Computed values

| Compound | Case | Method | Remark | Result |
|---|---|---|---|---|
| a-SiO₂ with a surface OH coverage of 4.1 per nm² | tetrakis(dimethylamido)zirconium adsorbed on a full inhibitor layer of (dimethylamino)trimethylsilane (bound by SiMe3(NMe2) + H* → SiC3H9* + C2H7N; 2.8 per nm²), less one molecule per cell,, 1.45 nm² supercell, gas pressure 10 Pa | transition-state theory on HSE06-D3(BJ)//r2SCAN+rVV10 | not checked against measurements; one patch of a glass that a learned potential made; the slab has a lower form; with estimated vibrations | log10(θ) at adsorption-desorption equilibrium for the intact molecule, 250 °C, reactions ignored -7.8 |
| a shorted capacitor of tetragonal (P4mm) KNbO3 (001) between Ru-ended RuAl(001) electrodes | 17 cation planes thick, ending in KO, CsCl-type RuAl strained to fit the film, abrupt single-domain model, planes counted from the interface that the polarization points away from | r2SCAN+rVV10 | not checked against measurements; the electrode is strained by up to 5.8% | out-of-plane polar off-centering of cations relative to anions in cation plane 1 0.35 Å; out-of-plane polar off-centering of cations relative to anions in cation plane 2 0.11 Å; out-of-plane polar off-centering of cations relative to anions in cation plane 3 0.11 Å; out-of-plane polar off-centering of cations relative to anions in cation plane 4 0.14 Å; out-of-plane polar off-centering of cations relative to anions in cation plane 5 0.09 Å; out-of-plane polar off-centering of cations relative to anions in cation plane 6 0.14 Å |